We ran r2SCAN meta-GGA on NiNb5 (Cmmm, orthorhombic) and found that its width of hyperbolic range is 0.00 eV and its mean interband ε2 from 800 to 2500 nm is 83.